crystal  symmetry  case  theory  surface energy [J/m2]
orthorhombic tantalum vanadium tungsten silicide (TaVWSi6)  Fmm2  (110)-oriented surface, 7.9 Å thick film  DFT (PBEsol)  2.67